Simulation summary

Sn₂HgZnS₄ (R3m) by MACE-MPA-0 (machine-learned potential) => volume per atom 28.4 Å^3/atom
Ag2AsOF5 (Imm2) by AM05 => theoretical band-gap energy 1.17 eV
Pt₃PdNi₄ (Pmm2) by DFT (PBEsol) => net magnetization 0.49 μB/atom
orthorhombic SiSe2 (Ibam), -1.5% biaxial strain in the (001) plane by DFT-LDA (remark: doubtful: it relaxed to a cell whose proportions differ from the given one's by over 8%) => theoretical minimum direct band gap 1.407 eV